Computed values

DFT (PBE) predicts that a sheet of PbSb2Se2Te2 has an in-plane ⟨Y_2D⟩ of 74.12 N/m. DFT (PBE) predicts that an isolated sheet of HfSeTe has an in-plane ⟨Y_2D⟩ of 55.33 N/m. PET-OMat-S (machine-learned potential) predicts that a sheet of Bi2Te3 has an in-plane ⟨Y_2D⟩ of 41.54 N/m. PBE+D3(BJ) gives an isolated sheet of CdI2 an in-plane ⟨Y_2D⟩ of 24.25 N/m. DFT (PBEsol) predicts that an isolated sheet of PtSe2 has an in-plane ⟨Y_2D⟩ of 67.75 N/m. PET-MAD-S 1.6 (machine-learned potential) predicts that an isolated sheet of Bi2S3 has an in-plane ⟨Y_2D⟩ of 57.81 N/m. PET-OMAD-S (machine-learned potential) gives an isolated sheet of NbSSe an in-plane ⟨Y_2D⟩ of 61.99 N/m. PET-OMAD-S (machine-learned potential) predicts that an isolated sheet of ReSeTe has an in-plane ⟨Y_2D⟩ of 59.59 N/m. SevenNet-l3i5 (machine-learned potential) gives an isolated sheet of HfZrN2Br2 an in-plane ⟨Y_2D⟩ of 108.5 N/m. DFT (PBE) predicts that a sheet of GeSe2 has an in-plane ⟨Y_2D⟩ of 48.31 N/m. PET-OMat-S (machine-learned potential) predicts that an isolated sheet of ordered W0.5Mo0.5S2 has an in-plane ⟨Y_2D⟩ of 119.1 N/m. MACE-MPA-0+D3(BJ) (machine-learned potential) predicts that an isolated sheet of GaSe has an in-plane ⟨Y_2D⟩ of 67.24 N/m.